DFT results

With r²SCAN, we obtain for Lu6Os7Ge5 in P-62m a largest atomic magnetic moment of 0.23 Bohr magnetons, a volume magnetization μ$_{0M}$ of 0.02 T, a magnitude of the spin polarisation P at the Fermi energy of 6 % and an energy gain of the FM state over the most stable alternative spin configuration of 10 meV per magnetic atom.
With constrained RPA (on PBEsol's bands without spin), we obtain for triclinic KLaTiTcO$_{6}$ in P1, #1 (bands: pbesol) a partially screened Coulomb interaction U of the frontier d bands (cRPA) of 1.9 eV, a cRPA Hund's coupling J for the frontier d bands of 0.23 eV, a cRPA U/W ratio of the frontier d bands of 1.18 and an ion-to-ion electron-transfer cost over the orbitals' spread due to hopping of 1.55.
With r²SCAN, we obtain for orthorhombic RaLuCuSe$_{3}$ in Cmcm, #63 a cell volume per atom of 26.1 Å³/atom.
Calculations on hexagonal HfCo$_{3}$BeB in P6/mmm, #191 with r²SCAN yield a cell volume per atom of 10.5 Å³/atom.
With r²SCAN, we obtain for cubic Sr$_{2}$NiFeO$_{6}$ in Fm$\bar{3}$m, #225 a cell volume per atom of 10.9 Å³/atom.
With HSE, we obtain for BaP3 in C2/m a calculated band-gap energy of 0.43 eV.
With HSEsol, we obtain for rhombohedral Ba$_{2}$NBr in R$\bar{3}$m, #166 a cell volume per atom of 28.2 Å³/atom.
In experiments on SrB4O7 (Pmn21), the formation enthalpy is -3332.6 kJ/mol, or -2.8783 eV/atom (orthorhombic, 298 K). With HSE, we obtain for orthorhombic SrB$_{4}$O$_{7}$ in Pmn2$_{1}$, #31 a formation energy of -2.73 eV per atom.